DFT results

r²SCAN+rVV10 predicts that a surface O atom (bonded to Si, and to Hf of the adsorbate; 0.4 Å below the adsorbate-free surface's top heavy atom) beside the adsorbed product of the step O-Hf(OEt)3* + H2O → O-Hf(OH)(OEt)2* + EtOH (earlier: Hf(OEt)4 monomer binds at O-H and loses OEt as EtOH) on α-cristobalite SiO2(101) surface with 4.9 single silanol groups per nm² (coverage 0.61 per nm²) (remark: the product may have lower forms) has a bond distance R(O–Si) of 1.60 Å and a d(O–Hf_ads) of 1.94 Å.
one-shot HSE06 on r²SCAN+rVV10 orbitals and geometries gives a vacuum-separated Hf0.5Zr0.5O2 (010) slab containing 6 cation layers and constructed from the monoclinic structure (space group P21/c) (Hf and Zr in alternate planes, with 1 HCl taken up on each face per 27 Å² cell) (remark: this method missed its lab check; sensitive to the arrangement of H; the k-mesh can miss a band edge) an E_vac − E_VBM(bulk) on the side with the higher vacuum level of 9.10 eV and a bulk-referenced IP of the surface with the lower vacuum energy of 9.06 eV.
DD-r²SCAN gives the point defect P_Al in α-Al2O3 (net spin 1 μB at charge -3 and 0 μB at charge -4) (remark: one charge is never the lowest (negative U); an unsure charge correction; such barriers missed their lab check, and real ones can be far lower) a classical barrier to electron trapping by the defect in charge state -3, from configuration-coordinate curves of 0.00 eV and an E_b (Marcus), electron capture, q = -3 of 0.00 eV.
a collision-limit estimate on PBE0-D3(BJ) predicts that the gas-phase reaction Pt(hfac)2 → Pt(hfac) + hfac (hfac: hexafluoroacetylacetonato) (remark: not checked against measurements) has an upper limit of log10 k∞ (k∞ in s⁻¹) at 200 °C of -29.2, an upper limit of log10 k∞ (k∞ in s⁻¹) at 300 °C of -20.1 and an upper limit of log10 k∞ (k∞ in s⁻¹) at 400 °C of -13.7.
r²SCAN+rVV10 predicts that polar orthorhombic (Pca21) ZrO2 with Al on 6.25% of the cation sites and W on 3.12% of the cation sites (stress-free, one quasi-random Zr29Al2WO64 cell) has a CN_eff(O) of 3.1 and a mean interatomic distance from O to its bonded neighbors of 2.106 Å.
a collision-limit estimate on PBE0-D3(BJ) with Lindemann falloff predicts that the gas-phase reaction Mo(PhMe)2 → Mo(PhMe) + PhMe (remark: not checked against measurements) has an upper-limit log10 k (k in s⁻¹) at 300 °C with 100 Pa of N2 as bath gas of -11.1.
HSE06 gives O_N in an amorphous-HfO2 stack with TiN(001) electrodes on both sides (4.2 Å inside the electrode from interface 1, at a site bonded to 6 Ti, 8.6×10¹³ per cm²) (remark: one site in one model; only its sign was checked against measurements) a change in the barrier to electrons at the gate electrode (positive when the effective work function goes up) of 0.00 eV.
HISS predicts that N_O in a-InGaZnO4 (cooling rate 3 K/ps) (at an O site originally bonded to Ga at 1.89 Å, Ga at 1.89 Å, Ga at 1.92 Å) (remark: a learned potential made the glass; not checked against measurements, and a related check on crystals missed; one site in one model; includes a lasting rearrangement of the glass) has a transition level ε(−1/+1) measured down from the CBM of 1.07 eV and a transition level ε(−1/+1) measured from the VBM of 2.38 eV.
B2GP-PLYP-D3(BJ)//ωB97X-D3(BJ) gives the gas-phase dissociative ionization e⁻ + LuBr → Lu⁺ + Br + 2 e⁻ (remark: not checked against measurements; includes a large, rough spin-orbit shift) an E_th (thermochemical, 0 K) of 10.21 eV.
r²SCAN predicts that the point defect Co_C in cubic diamond (C) has a nearest-neighbour Co–C distance, charge state -2 of 1.76 Å and a Co displacement from the ideal lattice site, charge state -2 of 0.00 Å.
HSE06 on r²SCAN geometries predicts that an In atom (neighbours O at 2.10, 2.12, 2.17, 2.23, 2.26 and 2.35 Å; nearest metal In at 3.21 Å; 3.12 Å from the defect) at interstitial H (charge 0; as H on metal; nearest metals Zn at 1.8 Å, Zn at 1.9 Å, Zn at 2.6 Å, Ga at 2.6 Å and Zn at 3.0 Å) in amorphous 2:1:3 indium-gallium-zinc oxide (remark: a learned potential made the glass; the structure isn't a minimum in HSE06; this form is never the stable one in HSE06) has a s-orbital spin population in the atom's PAW sphere of -0.001 electrons, a p spin population ρ_p inside the atom's PAW sphere of -0.001 electrons and a l = 2 spin population in the atom's PAW augmentation sphere of 0.000 electrons.
transition-state theory on r²SCAN+rVV10 (no better than guessing on published processes) predicts that the initial uptake of (cyclopentadienyl)tris(dimethylamido)hafnium after the inhibitor 1,2,4-triazole (100 Pa; a full layer wherever it stays) on bare Cu(111) versus amorphous SiO2 with 4.1 OH per nm² (precursor at 10 Pa) (remark: this method missed its lab check on sticking probabilities; first steps on ideal surfaces, not a film's selectivity; one patch of a glass that a learned potential made; the slab has a lower form; this approach missed its lab check on selectivity; uptake on Cu(111) is rough) has a log10(R_Cu(111)/R_SiO2) for uptake at 250 °C of -5.7 and a log10(R_Cu(111)/R_SiO2) for uptake at 350 °C of -5.8.